{"compound": "InGaB2N4", "space_group": "I-42m", "system": "+0.8% biaxial strain in the (110) plane", "method": "hybrid DFT (HSE06)", "calculated VBM–CBM gap [eV]": 3.1}
{"compound": "LuMoN3", "space_group": "No. 63", "system": "in the BiMoN3 lattice", "method": "PBEsol+SOC", "calculated VBM–CBM gap [eV]": 0.4}
{"compound": "Ti2Ge", "space_group": "I4/mmm", "method": "DFT (LDA)", "calculated VBM–CBM gap [eV]": 0.0}
{"compound": "CuTaAl6", "space_group": "No. 123", "system": "in the TiTaAl6 lattice", "method": "HISS", "calculated VBM–CBM gap [eV]": 0.0}
{"compound": "Fe2CoPt2Ni", "space_group": "No. 99", "method": "DFT (r2SCAN)", "calculated VBM–CBM gap [eV]": 0.0}
{"compound": "ordered SnS1.5Se0.25Te0.25", "space_group": "No. 160", "method": "B1WC", "calculated VBM–CBM gap [eV]": 1.1}
{"compound": "ordered CdS0.25Se0.5Te0.25", "space_group": "No. 115", "system": "at 6 GPa", "method": "hybrid DFT (HSE06)", "calculated VBM–CBM gap [eV]": 1.6}
{"compound": "ordered Cd0.5Hg0.5S0.75Se0.25", "space_group": "No. 25", "method": "DFT (r2SCAN)", "calculated VBM–CBM gap [eV]": 0.4}
{"compound": "ordered MgMnSi0.75Ge0.25", "space_group": "No. 107", "system": "under uniaxial strain of +0.5% in the [110] direction", "method": "HISS", "remark": "not the ground state", "calculated VBM–CBM gap [eV]": 0.0}
{"compound": "SrCu2Si", "space_group": "No. 194", "method": "hybrid DFT (HSE06)", "calculated VBM–CBM gap [eV]": 0.0}
{"compound": "ordered MgAu2Se1.5S2.5", "space_group": "No. 1", "method": "hybrid DFT (HSE06)", "calculated VBM–CBM gap [eV]": 1.1}
{"compound": "BaMgIn3", "space_group": "No. 119", "system": "(001)-plane biaxial strain: +1%, cell clamped out of plane", "method": "r²SCAN-L", "calculated VBM–CBM gap [eV]": 0.0}
{"compound": "ordered W0.5Mo0.5S0.5Se1.5", "space_group": "No. 156", "method": "TASK", "calculated VBM–CBM gap [eV]": 0.8}
{"compound": "Sc2InN3", "space_group": "No. 71", "system": "at 10 GPa", "method": "B3PW91", "calculated VBM–CBM gap [eV]": 2.6}
{"compound": "ordered Ga0.75Al0.25P0.5Sb0.5", "space_group": "No. 35", "method": "hybrid DFT (HSE06)", "calculated VBM–CBM gap [eV]": 1.0}
{"compound": "CsYSe2", "space_group": "No. 164", "method": "hybrid DFT (HSE06)", "calculated VBM–CBM gap [eV]": 2.8}
{"compound": "cubic SrF2", "method": "DFT (LDA)", "calculated VBM–CBM gap [eV]": 6.5}
{"compound": "NaHClBr", "space_group": "No. 8", "system": "(100) in-plane biaxial strain of -0.75%", "method": "hybrid DFT (HSE06)", "calculated VBM–CBM gap [eV]": 5.7}
{"compound": "Zr2WN", "space_group": "No. 194", "method": "HSEsol", "calculated VBM–CBM gap [eV]": 0.0}
{"compound": "Ga2TeSSe", "space_group": "No. 9", "method": "WC", "calculated VBM–CBM gap [eV]": 1.7}
{"compound": "K2OsO2Br4", "space_group": "No. 139", "method": "DFT (LDA)", "calculated VBM–CBM gap [eV]": 1.5}
{"compound": "Sc2YN3", "space_group": "No. 63", "system": "in the Sc2InN3 lattice", "method": "DFT (PBEsol)", "calculated VBM–CBM gap [eV]": 0.0}
{"compound": "Cd7S5Se2", "space_group": "No. 160", "method": "HISS", "calculated VBM–CBM gap [eV]": 2.0}
{"compound": "Ba5Bi2OSe", "space_group": "No. 123", "system": "in the Ba5Bi2OTe lattice", "method": "hybrid DFT (HSE06)", "calculated VBM–CBM gap [eV]": 1.1}
{"compound": "ordered W0.5Mo0.5S1.5Se0.5", "space_group": "No. 160", "method": "optB88-vdW", "calculated VBM–CBM gap [eV]": 0.9}
{"compound": "NiPdAg4", "space_group": "Pmmm", "method": "PBEsol+DMFT", "calculated VBM–CBM gap [eV]": 0.0}
{"compound": "LuCuOS", "space_group": "No. 129", "system": "at 5 GPa", "method": "DFT (LDA)", "calculated VBM–CBM gap [eV]": 1.4}
{"compound": "KCa2TaO5", "space_group": "No. 71", "method": "DFT (r2SCAN)", "calculated VBM–CBM gap [eV]": 3.7}
{"compound": "AuSbO4", "space_group": "C2/c", "method": "hybrid DFT (HSE06)", "calculated VBM–CBM gap [eV]": 3.7}
{"compound": "CsMgBeCl5", "space_group": "No. 1", "method": "hybrid DFT (HSE06)", "calculated VBM–CBM gap [eV]": 6.6}
{"compound": "MgCrO4", "space_group": "P21/c", "method": "hybrid DFT (HSE06)", "calculated VBM–CBM gap [eV]": 4.4}
{"compound": "TiAlSb", "space_group": "P4/nmm", "method": "DFT (LDA)", "calculated VBM–CBM gap [eV]": 0.0}